DFT results

formula  case  method  remark  areal density of contacts from the film's N to the electrode's Al [per nm²]  shortest length of contacts from the film's N to the electrode's Al [Å]  mean length of contacts from the film's N to the electrode's Al [Å]  areal density of contacts from the film's Al to the electrode's Al [per nm²]  shortest length of contacts from the film's Al to the electrode's Al [Å]  mean length of contacts from the film's Al to the electrode's Al [Å]
a shorted capacitor of wurtzite Al0.67Sc0.33N (0001) between Al(001) electrodes  8 cation planes thick, ordered alloy with zigzag chains of the rarer cation, fcc Al strained to fit the film, abrupt single-domain model, at the interface that the polarization points away from  r2SCAN+rVV10  not checked against measurements; an electrode reconstructed  10.9  1.88  1.93  3.6  2.81  2.84